Calculated properties

[rev-vdW-DF2] Sc(CH3NC(CH3)NCH2) adsorbed on Sc/Si-terminated ScSi(010) (axes c < a < b): minimum bond length from adsorbed-species scandium to surface silicon = 2.59 Å, shortest scandium-scandium bond from adsorbate to surface = 3.28 Å, minimum bond length from adsorbed-species carbon to surface scandium = 2.33 Å, minimum bond length from adsorbed-species nitrogen to surface scandium = 2.23 Å, max. Sc-N bond length (adsorbate) = 2.27 Å, max. C-N bond length (adsorbate) = 1.47 Å